Calculated properties

- TlLuO₂ (#166): DFT-PBE hole mass (harmonic mean over directions) 0.553 m_e
- SrH4O3 (Pmc21), +1.6% biaxial strain in the (100) plane: optB88-vdW (remark: doubtful) hole mass (harmonic mean over directions) 3.175 m_e
- CsGeI₃ (#11), in the unit cell of RbGeI₃: DFT (LDA) calculated band gap 2.2 eV; vs observed: unstrained CsGeI3 (R3m): band gap 1.53 eV
- Ba4CdO5 (I4/mmm): DFT-PBE (remark: doubtful) hole mass (harmonic mean over directions) 1.264 m_e
- orthorhombic BaTiO₃, (001) in-plane biaxial strain of +2.4%: GW (G₀W₀@PBE) calculated smallest direct gap 4.066 eV; vs observed: unstrained BaTiO3 (tetragonal, P4mm): smallest direct gap 3.13 eV (single crystal, 298 K, from k^2 extrapolation, optical absorption edge)
- BiAlO₃ (#155): HSEsol calculated smallest direct gap 2.104 eV
- GeSi₃ (#10), (100) in-plane biaxial strain of -0.8%: DFT-r2SCAN calculated smallest direct gap 0.716 eV
- PbSnO₂ (#129), (001) biaxial strain, ε∥ = +1.6%, ε⊥ = 0: PBE+D3(BJ) (remark: without LO-TO splitting) top optical phonon 466 cm-1